GAM predicts that a neutral silicon vacancy (VSi) in GeN₈Si₃Sn₂ [R3m, rhombohedral] (calculated in a cell of 28 atoms) has a total spin moment per cell of 3.994 μB and a largest on-site spin moment of 0.540 μB.
DFT-HSE06 predicts that CdTe₄Zn₃ [Cm, monoclinic] has a calculated lowest direct band-gap energy E_dir of 1.868 eV.
MACE-MPA-0 (machine-learned potential) predicts that O₃SnTa (100) [C2, monoclinic] (t_film = 7.7 Å) has a surface energy of 0.52 J/m2.
MACE-MPA-0+D3(BJ) (machine-learned potential) predicts that Hg2SnGeAsP3 [P1] has a G_VRH of 18.10 GPa, a Young's modulus (Voigt–Reuss–Hill average) of 50.02 GPa, a highest zone-center phonon frequency of the computed cell of 341.2 cm-1, a ΔE_mix vs. I4̄ Hg₂SnGeAs₄ and I4̄ Hg₂SnGeP₄ of -0.139 meV/atom, a Poisson's ratio νH in the Hill approximation of 0.382 and a longitudinal sound speed in the polycrystalline material of 3.815 km s⁻¹.
MACE-MPA-0 (machine-learned potential) predicts that GeNiSr₂ [R3m, rhombohedral] has a G_VRH of 12.67 GPa, a Young's modulus (Voigt–Reuss–Hill average) of 33.17 GPa, a C11 of 62.36 GPa, a C12 of 19.18 GPa, a C13 of 15.31 GPa and a C33 of 42.02 GPa.
DFT (LDA) predicts that a lutetium-on-niobium substitution (LuNb) in B-Nb₂O₅ (site fraction 1/8) has a total spin moment per cell of 1.998 μB and a largest on-site spin moment of 0.567 μB.
DFT-PBEsol predicts that S substituting for N in TiWN [I41md] (1 in 10) has a substitutional energy of 2.91 eV.
DFT-r2SCAN gives a neutral Ba vacancy in Ba2SrPt7B2 [C2/m] (36-atom cell) an avg. 1NN radial relaxation around the defect (+ outward, − inward) of -0.048 Å and a max. displacement of host atoms of 0.484 Å.